Simulation summary

Calculations on lanthanum arsenide (LaAs2) (P2_1/c, monoclinic) with hybrid DFT (HSE06) yield a computed band gap Eg of 0.4 eV.

Calculations on calcium uranium nitride (CaUN2) (R-3m, rhombohedral) with DFT (r2SCAN) yield a ρ of 8.32 g/cm3, a signed distance to the hull of all other phases (positive above) of 47 meV per atom, a cohesive energy per atom of 5.80 eV atom⁻¹ and a DOS(EF) of 0.43 per eV per atom.

With DFT (r2SCAN), we obtain for the Zr-Fe-Ir-Pt compound ZrFeIr3Pt (I4/mmm, tetragonal) a largest atom-resolved magnetic moment of 3.18 Bohr magnetons, a spontaneous magnetization of 0.00 T, a magnitude of the spin polarization at the Fermi level of 0.0 % and an energy by which FM order is favored over the best competing order of -94 meV per magnetic atom.

Calculations on manganese fluoride (MnF3) (P312, trigonal) with r2SCAN+U yield a computed band gap Eg of 1.7 eV.

Calculations on Zr3Ta5V16 (P3m1) (no spin) with DFT (r2SCAN) yield a ρ of 8.92 g/cm3, a cohesive energy per atom of 5.54 eV atom⁻¹ and a DOS(EF) of 1.078 per eV per atom.

Calculations on manganese germanide (Mn3Ge) (Pm-3n, cubic) with DFT (r2SCAN) (remark: the magnetic order is undecided) yield a magnetization M of 0.0 Bohr magnetons per atom. In experiments on Mn3Ge (D0_22, I4/mmm), the saturation moment per atom is 0.23 μB (298 K, composition Mn3.4Ge).

With DFT (r2SCAN), we obtain for the Li-Ca-Al compound LiCa6Al (I4/mmm, tetragonal) a volume per atom of 35 Å3/atom.

With TASK, we obtain for delafossite AgAlO2 (R-3m) an excess of the minimum direct energy gap over Eg (DFT, TASK functional) of 1.65 eV.

Calculations on InAlSb2 (R3m) with hybrid DFT (HSE06) yield a computed smallest direct gap of 1.08 eV.

Calculations on sodium lanthanum sulfide (NaLaS2) (P6_3/mmc, hexagonal) with hybrid DFT (HSE06) yield a computed smallest direct gap of 3.37 eV.

Calculations on Co4O(PO4)2Cl (C2) with r2SCAN+U yield an enthalpy of formation of -1.8 eV atom⁻¹.

Calculations on ordered Cs0.2K0.8Br (Immm, orthorhombic) with DFT (r2SCAN) yield a ρ of 2.95 g/cm3, a signed distance to the hull of all other phases (positive above) of 17 meV per atom and a cohesive energy per atom of 3.05 eV atom⁻¹.